DFT results

Crystal & Space group & Case & Method & Calculated energy band gap [eV] & measured \\
\hline
Pb4Hg2Se5Te & P-3m1 & - & r2SCAN meta-GGA & 0.00 & - \\
C5As4 & R3c & - & HSE06 hybrid DFT & 2.67 & - \\
YCr2Si2 & No. 139 & - & TM & 0.00 & - \\
MgNa2SiSe4 & I-42m & on the lattice of MgAg2SiSe4 & GGA-PBEsol & 1.84 & - \\
C5FeO5 & No. 15 & ε_biax = -1.2% in the (100) plane & HSE06+D3 & 4.89 & - \\
Ti2BiSb3 & Fmm2 & +0.5% biaxial strain in the (001) plane & vdW-DF & 0.00 & - \\
Rb2Pb2AsP & No. 160 & - & HSE06 hybrid DFT & 0.70 & - \\
lithium hexafluorohafnate & No. 162 & under 6 GPa & HSE06 hybrid DFT & 10.02 & - \\
CrPt6Al & No. 123 & - & GGA-PBEsol & 0.00 & - \\
Cu2SnO2Te & No. 44 & - & r2SCAN meta-GGA & 0.00 & - \\
Ca2LaPt2PdGa3 & Amm2 & - & r2SCAN+SOC & 0.00 & - \\
CeCO & No. 12 & - & r2SCAN meta-GGA & 0.00 & - \\
InAl4N2P3 & R3m & - & r2SCAN+rVV10 & 0.17 & - \\
PbSi3CGe3 & No. 156 & - & rSCAN & 0.00 & - \\
zinc silicate phase II & - & uniaxially strained by -3% along [001] & HSE06@PBE & 4.69 & unstrained Zn2SiO4 (willemite, R-3): band gap 5.4 eV \\
Hf2Ti2NbN5 & No. 166 & ε_biax = -1.2% in the (0001) plane & HSE06 hybrid DFT & 0.00 & - \\